DFT results

We ran r²SCAN on a neutral Si-on-Co antisite (6-fold site) in Zr4Co7Si6 [Im-3m] (34-atom simulation cell, with respect to the elemental phases) and found that its formation enthalpy is 2.91 eV.

We ran HSE06@PBE on MgHgZnTe3 [Imm2] and found that its theoretical energy gap is 1.51 eV.

We ran GGA-PBEsol on a (11-20)-oriented surface of Ge6SiC [P3m1] (t_film = 5.7 Å) and found that its average nearest-neighbor distance ⟨dNN⟩ is 2.232 Å, its geometric slab thickness excluding atomic radii is 4.904 Å and its minimum distance between any two atoms is 1.501 Å.

We ran GGA-PBEsol on a neutral Si interstitial in Co3NiSi8 [I4/mmm] (24-atom cell) and found that its density of states within about 0.4 eV of the Fermi energy is 0.233 states/eV per atom.

We ran LDA on neutral interstitial Hf in Hf2SSe2Te [P3m1] (+1.2% biaxial strain in the (0001) plane of the ordered structure, 24-atom supercell) and found that its density of states within about 0.4 eV of the Fermi energy is 0.330 states/eV per atom.

We ran GGA-PBEsol on a neutral vacant C site (site 2 of 5) in C5Si [P3m1] (+0.75% biaxial strain in the (0001) plane (cubic {111}), 54-atom supercell) and found that its average outward breathing displacement of the defect's nearest neighbours is -0.403 Å and its largest displacement of a host atom is 1.521 Å.

When a neutral vacant O site (5-fold site) in CsLiSO4 [P6_3] (28-atom simulation cell) is calculated with PBE0@PBE, the theoretical widest gap in the density of states around EF is 5.905 eV and the theoretical HOMO-LUMO gap is 5.905 eV.

When Br substituting for Se in Cu4OSe [P-43m] (1 in 4) is calculated with PET-OMAD-S (machine-learned potential), the substitutional energy is 1.27 eV.

When a neutral vacant Li site in Li2BaTa2O7 [I4/mmm] (24-atom simulation cell) is calculated with rSCAN, the total magnetization of the cell is 1 μ_B and the maximum atom-resolved spin moment is 0.144 μ_B.

When 2H-SnS2 [P-3m1] (under -1.6% of biaxial strain in the (0001) plane) is calculated with GGA-PBEsol, the theoretical widest gap in the density of states around EF is 1.286 eV and the theoretical HOMO-LUMO gap is 1.286 eV. Experimentally, unstrained SnS2 (P-3m1) has a band gap of 2.31 eV.

We ran revPBE on a (1 0 0)-oriented surface of GaAlS3 [C2/m] (t_film = 15.1 Å) and found that its E_vac − E_VBM is 6.25 eV.

We ran LDA on Sn substituting for In in InGa3Se3S [P3m1] (1 in 4) (remark: doubtful) and found that its total magnetization of the cell is 0.002 μ_B and its maximum atom-resolved spin moment is 0.000 μ_B.

When Al [Fm-3m] is calculated with r²SCAN, the density of states within about 0.2 eV of the Fermi energy is 0.349 states/eV per atom and the average vF is 15.40 10⁵ m/s.

We ran r²SCAN on a (111) slab of SrF2 (slab thickness of about 10 Å) and found that its theoretical energy gap is 7.28 eV.

When a (1 0 0)-oriented surface of In2Te5 [I4/m] (t_film = 12.0 Å) is calculated with GGA-PBEsol, the surface energy σ is 0.24 J/m^2.

We ran GGA-PBE on BaSrTiRuO6 [P4mm] and found that its average volume per atom is 12.7 A^3/atom.